DFT results

1. OH-terminated amorphous MoO3 (4.1 groups/nm², a model for natively oxidized Mo) relative to OH-terminated amorphous SiO2 (4.1 groups/nm²), initial uptake of MoCl5 after the inhibitor 3-hexyne (100 Pa; a layer with a one-molecule gap in each cell wherever it stays), precursor at 10 Pa: transition-state theory on rev-vdW-DF2//r2SCAN+rVV10 (no better than guessing on published processes) (remark: this method missed its lab check on sticking probabilities; first steps on ideal surfaces, not a film's selectivity; one patch of a glass that a learned potential made; the limits are for a further step that takes 1 s or no time; the slab has a lower form; this approach missed its lab check on selectivity; uptake on SiO2 may be too low; uptake on oxidised Mo is rough) lower bound on log₁₀(r_Mo,ox/r_SiO2) for oxidized Mo at 250 °C -1.5, lower bound on log₁₀(r_Mo,ox/r_SiO2) for oxidized Mo at 400 °C -1.1, lower bound on log₁₀(r_Mo,ox/r_SiO2) for oxidized Mo at 550 °C -0.9, upper bound on log10(rox-Mo/r_SiO2) at 250 °C 1.9, upper bound on log10(rox-Mo/r_SiO2) at 400 °C 2.2, upper bound on log10(rox-Mo/r_SiO2) at 550 °C 2.0